Crystal  Case  Functional  E(S = 1) − E(S = 2) [kJ mol⁻¹]  E(S = 0) − E(S = 2) [kJ mol⁻¹]
gaseous Cr(hmds)2(tmeda)  from the crystal structure (C2/c, Z = 4, primitive cell)  r2SCAN on an unrelaxed geometry taken from a crystal  107  324